DFT results

According to r2SCAN, an O atom (bonded to 1 In, 1 Ga and 1 Zn; 3.79 Å from the defect) at interstitial H (charge +1; as a hydroxyl; nearest metals In at 2.5 Å, Zn at 2.5 Å, Zn at 2.7 Å, Zn at 2.7 Å and In at 2.7 Å) in amorphous phase of InGaZnO4 (270 K/ps quench) (remark: not checked against measurements; a learned potential made the glass; without the cell's charged background, about 0.2 eV higher per unit of positive charge; with the core hole its sign may differ) has an initial-state O 1s binding energy relative to the average for oxygen in the defect-free film of 0.14 eV and an O 1s BE shift (initial state only, same atom, defective minus pristine) of 0.19 eV.